When a Zn atom (bonded to 4 O; 2.73 Å from the defect) at interstitial H (charge +1; as a hydroxyl; nearest metals Zn at 2.5 Å, Zn at 2.5 Å, In at 2.6 Å, Zn at 2.7 Å and In at 2.7 Å) in amorphous In-Ga-Zn oxide (In:Ga:Zn = 1:1:4) is calculated with LAK on r2SCAN geometries (remark: such values missed their lab check; a learned potential made the glass; includes a lasting rearrangement of the glass), the C_Q(⁶⁷Zn) is -8.3 MHz.